- NaCN4H3O in Pmma, sheet, 1 layer: DFT (LDA) electron affinity 1.98 eV
- erbium vanadate (ErVO4) in I41/a, (001) face, 5.5 Å film: HISS electron affinity 3.63 eV
- Cu2S3Si, film with its surfaces parallel to the (010) planes, about 11 Å thick (on the ordered crystal's own axes): DFT-PBEsol electron affinity 4.37 eV
- BaCdOS, film with its surfaces parallel to the (11-20) planes, about 8 Å thick (on the ordered crystal's own axes): HISS+SOC electron affinity 1.89 eV
- AlBiSe in P21/m, 2D sheet, 2 layers: GAM electron affinity 3.29 eV
- MgCd2ZnSe4 in P3m1, (11-20) surface, 8.4 Å film: DFT-PBEsol electron affinity 4.05 eV
- MgZnS2 in Pmc21, (010) surface, 20.3 Å film: hybrid DFT (HSE06) electron affinity 2.95 eV
- GaS2SbTe (010) in Cc, 9.3 Å film: N12 electron affinity 4.41 eV
- BiBrCa4Te2 (100) in I4/mmm, 15.7 Å film: rev-vdW-DF2 electron affinity 2.93 eV
- Bi3O6Sc (010) in P21/c, 12.3 Å film: DFT (LDA) (remark: doubtful: the cell may not be fully relaxed) electron affinity 3.54 eV
- zirconium disulphide (ZrS2) in R-3m, 2D sheet, 4 layers: r2SCAN+D3(BJ) electron affinity 5.46 eV
- marrite (AgAsPbS3), (001) face, 10.9 Å film: DFT (r2SCAN) electron affinity 3.71 eV
- silver thioaluminate (AgAlS2) in Pna21, (010) face, 7.9 Å film: HISS electron affinity 3.40 eV
- ordered Cd0.4Hg0.2Zn0.4S (010) in Cm, 6.0 Å film: hybrid DFT (HSE06) electron affinity 3.76 eV
- AuI7Pb2 (100) in P-1, 17.3 Å film: HISS electron affinity 4.91 eV
- MgP2Zn2 (11-20) in P-3m1, 9.8 Å film: LAK electron affinity 3.75 eV
- AgCd2GaO4 (100) in I-42m, 12.8 Å film: hybrid DFT (HSE06) electron affinity 6.21 eV
- AgI5Na4 (11-20) in R-3m, 6.7 Å film: hybrid DFT (HSE06) electron affinity 2.38 eV
- HfO4Sn (010) in P2/c, 11.5 Å film: DFT (r2SCAN) electron affinity 3.97 eV
- InGa4P4As in R3m, (11-20) surface, 3.9 Å film: DFT-PBEsol electron affinity 3.76 eV
- dimagnesium silicide (Mg2Si) in Pnma, (010) face, 4.2 Å film: DFT (r2SCAN) electron affinity 3.02 eV
- Br6GeScTl (11-20) in P312, 3.5 Å film: hybrid DFT (HSE06) electron affinity 3.60 eV
- BeHgS2 in R3m, (11-20) surface, 3.7 Å film: DFT (r2SCAN) electron affinity 3.81 eV
- ClH2NdO2 (010) in P21/m, 5.7 Å film: PBEsol+U+SOC electron affinity 2.23 eV
- Zr3N4 in R-3m, (11-20) surface, 8.5 Å film: hybrid DFT (HSE06) electron affinity 1.94 eV
- ordered Zr0.5Ti0.5I2, Ta incorporated on the Zr sublattice (TaZr) in a sheet, 1 in 6: DFT (r2SCAN) electron affinity 3.63 eV
- AsGaNa (001) in C2/m, 21.3 Å film: DFT (r2SCAN) electron affinity 2.31 eV
- scandium sesquitelluride (Sc2Te3) in Fddd, (100) face, 8.1 Å film: DFT-PBEsol electron affinity 4.46 eV
- Hf2PtSe3Te3, S incorporated on the Se sublattice (SSe) (site 2 of 3) in a sheet, 1 in 9: DFT (r2SCAN) electron affinity 4.47 eV
- AgLiO4S (100) in I-4, 5.1 Å film: DFT (r2SCAN) electron affinity 3.41 eV
- F6MoV (10-10) in R-3, 4.5 Å film: hybrid DFT (HSE06) electron affinity 5.40 eV
- ordered In0.25Ga0.75Se0.75S0.25, 2D sheet: HISS electron affinity 3.69 eV